Calculated properties

Sr2CaO3 (Fddd) was studied in r²SCAN, where its aa component of the lattice thermal conductivity tensor at 300 K (BTE with r2SCAN force constants) equals 6.25 W m-1 K-1, its κph(300 K) parallel to b from the Peierls–Boltzmann equation at the r²SCAN level equals 6.66 W m-1 K-1, its c-axis lattice thermal conductivity at 300 K from the Boltzmann transport equation with r2SCAN equals 5.66 W m-1 K-1, its cutoff MFP giving half of the total lattice thermal conductivity at 300 K by the BTE with the r2SCAN meta-GGA equals 78.6 nm, its mean κ_lat at 300 K with no phonon–isotope scattering (r2SCAN phonon BTE) equals 6.20 W m-1 K-1 and its four-phonon scattering fraction for heat-carrying modes at 300 K from the Boltzmann transport equation with r2SCAN equals 6.6 %.
Within r²SCAN, SrZn2BeO4 (I-42m) is found to have an aa component of the lattice thermal conductivity tensor at 300 K (BTE with r2SCAN force constants) of 8.30 W m-1 K-1, a κph(300 K) parallel to b from the Peierls–Boltzmann equation at the r²SCAN level of 8.30 W m-1 K-1, a c-axis lattice thermal conductivity at 300 K from the Boltzmann transport equation with r2SCAN of 5.21 W m-1 K-1, a cutoff MFP giving half of the total lattice thermal conductivity at 300 K by the BTE with the r2SCAN meta-GGA of 34.0 nm, a mean κ_lat at 300 K with no phonon–isotope scattering (r2SCAN phonon BTE) of 7.40 W m-1 K-1 and a four-phonon scattering fraction for heat-carrying modes at 300 K from the Boltzmann transport equation with r2SCAN of 7.1 %.
WTeS (P-3m1) was studied in r2SCAN+D4, where its aa component of the lattice thermal conductivity tensor at 300 K (BTE with r2SCAN force constants) equals 44.01 W m-1 K-1, its κph(300 K) parallel to b from the Peierls–Boltzmann equation at the r²SCAN level equals 44.01 W m-1 K-1, its c-axis lattice thermal conductivity at 300 K from the Boltzmann transport equation with r2SCAN equals 1.36 W m-1 K-1, its four-phonon scattering fraction for heat-carrying modes at 300 K from the Boltzmann transport equation with r2SCAN equals 3.0 %, its cutoff MFP giving half of the total lattice thermal conductivity at 300 K by the BTE with the r2SCAN meta-GGA equals 136.3 nm and its mean κ_lat at 300 K with no phonon–isotope scattering (r2SCAN phonon BTE) equals 31.89 W m-1 K-1.
ErCuO2 (R-3m) was studied in r²SCAN, where its aa component of the lattice thermal conductivity tensor at 300 K (BTE with r2SCAN force constants) equals 19.17 W m-1 K-1, its κph(300 K) parallel to b from the Peierls–Boltzmann equation at the r²SCAN level equals 19.17 W m-1 K-1, its c-axis lattice thermal conductivity at 300 K from the Boltzmann transport equation with r2SCAN equals 21.00 W m-1 K-1, its cutoff MFP giving half of the total lattice thermal conductivity at 300 K by the BTE with the r2SCAN meta-GGA equals 155.1 nm, its mean κ_lat at 300 K with no phonon–isotope scattering (r2SCAN phonon BTE) equals 20.13 W m-1 K-1 and its four-phonon scattering fraction for heat-carrying modes at 300 K from the Boltzmann transport equation with r2SCAN equals 16.6 %.